K2Ti4O9 (C2/m) was studied in r2SCAN meta-GGA, where its formation energy from the elements equals -3.1 eV/atom.
Within Boltzmann equation in r²SCAN, with Zn's mass set to 260, Zn2GeS4 (I-42m) (temperature: 300, mass of: Zn, mass: 260.0) is found to have a wave-like tunneling fraction of the lattice thermal conductivity at 300 K from the Boltzmann transport equation in r2SCAN with the mass of one element altered of 0.61 %, a r2SCAN BTE 4ph share of heat-carrying phonon scattering at T = 300 K with mass substitution on one element of 10.8 %, a phonon mean free path at 50% cumulative lattice thermal conductivity at 300 K (BTE, r2SCAN, one element's mass changed) of 299.0 nm, a BTE-calculated LTC along the a axis at 300 K using r2SCAN with one element assigned a different mass of 8.06 W m-1 K-1, a r2SCAN lattice thermal conductivity κ_lat in the b direction at 300 K from the Boltzmann transport equation with one element's mass altered of 8.06 W m-1 K-1 and a phonon thermal conductivity in the c direction at 300 K from the BTE with r2SCAN force constants and one element assigned a different mass of 10.88 W m-1 K-1.
Within r²SCAN, with independent particles, Zr5In3 intermetallic (P63/mcm) is found to have a 193 nm k value of the film of 2.18, a refractive index n of the film at 193 nm of 2.26 and a layer thickness d (OD = 3, λ = 193 nm) of 48 nm.
Within HSE06 hybrid DFT, ordered ZnTe0.5S0.5 (I-42d) is found to have a calculated bandgap of 2.5 eV. In experiments on ZnTe0.5S0.5 (alloy), the band gap is 2.36 eV.
Within r2SCAN meta-GGA, barium europium niobium oxide (Ba2EuNbO6) (C2/m) is found to have a modulus of elasticity in shear of 47 GPa and an elastic modulus (E) of 127 GPa.
GdTeCl (Pmmn) was studied in HSE06 hybrid DFT, where its calculated smallest direct gap equals 2.38 eV.
tetragonal perovskite VPbO3 was studied in r²SCAN+U, where its largest atomic magnetic moment equals 0.71 μB, its μ_0M equals 0.00 T and its energy of the lowest non-ferromagnetic order relative to the ferromagnetic state equals -16 meV per magnetic atom.
Within r²SCAN+U, with HSE06's ε∞, pyrophanite (TiMnO3) (R-3) is found to have a highest zone-centre vibrational frequency including the LO shift of 763 cm^-1.
Within r2SCAN meta-GGA, Cu2HgGeTe2S2 (C2) is found to have a formation energy from the elements of -0.2 eV/atom.
Within AMSET without the carriers' screening of phonons (r²SCAN's bands fitted to HSE06's, with spin-orbit coupling), indium sulfide (In4S3) (Pnnm) (temperature: 300, bands: hse06, carriers: holes, doping: 19) is found to have a μ_p at 300 K from AMSET of 67 cm² V⁻¹ s⁻¹, an AMSET hole mobility along the second-best axis at 300 K of 51 cm² V⁻¹ s⁻¹, a fraction of hole scattering due to polar phonons in the pure crystal at 300 K of 96 %, a polar optical phonon scattering rate of holes in the pure crystal at 300 K of 73.7 per ps, a μ_p from AMSET at 300 K and 10¹⁹ holes/cm³ of 52 cm² V⁻¹ s⁻¹ and an electrical conductivity σ computed with AMSET for 10¹⁹ cm⁻³ hole doping at 300 K of 83 S/cm.
Within r2SCAN meta-GGA, calcium yttrium oxide (CaY2O4) (Fd-3m) is found to have a bulk elastic modulus of 120 GPa.
TaNi4Al3 (P4/mmm) was studied in r²SCAN, for the best-conducting or the mean polarisation (remark: above a zero of ε1 at 1.49 eV that is too damped to count), where its first plasmon energy E_p (best-conducting or mean polarisation) equals 18.37 eV.